First-principles data

When a surface Si atom (bonded to 3 Si, and to Br of the adsorbate; 0.2 Å above the adsorbate-free surface's top heavy atom) beside reacted HBr (split into Br (on Si) and H (on Si)) on clean silicon (111) surface with its 2×2 adatom–rest-atom reconstruction (coverage 0.65 per nm²) is calculated with r²SCAN+rVV10 (remark: the real surface's full reconstruction is left out; other products may be lower), the d_Si-Si is 2.46 angstrom and the bond length between surface Si and adsorbate Br is 2.24 angstrom.